DFT results

Task: estimate the LDA result for scandium yttrium aluminum nitride (Sc2YAlN4) (space group P4mm) (fixed Sc2InAlN4 cell).
Answer: density of states within about 0.2 eV of the Fermi level 0.023 states/eV per atom

Task: estimate the MACE-MPA-0 (machine-learned potential) result for intermetallic TiNbMo5 (space group Fmm2) (+1% axial strain in the [010] direction).
Answer: volume 16 Å³ per atom